monoclinic MgZn2O3 (magnesium zinc oxide) (P2_1/m, #11) / HSEsol (remark: doubtful: it includes the strain energy of another functional's geometry) / energy difference ΔE with respect to the P2/m ordered configuration 0.616 meV/atom
monoclinic TaNbO5 (tantalum niobium oxide) (Cm, #8) / r2SCAN / energy difference ΔE with respect to the P2/m ordered configuration -0.223 meV/atom